DD-PBE0 on HSE06 geometries gives Sc_Hf-N_O in HfO₂ (#29) (charge +1, spin 1/2, on the O site with 3 Hf at a mean 2.10 Å, about C1 symmetry, nucleus: Hf with 6 O at 2.04 to 2.21 Å and 1 N at 2.19 Å, 2.19 Å from the atom with the most spin) (remark: the electron may be partly the host's own; the isotropic part lacks core polarization) a ¹⁷⁷Hf isotropic hyperfine parameter a_iso of -15.5 MHz and a dipolar ¹⁷⁷Hf hyperfine coupling constant T (A∥ = a_iso + 2T) of -0.32 MHz.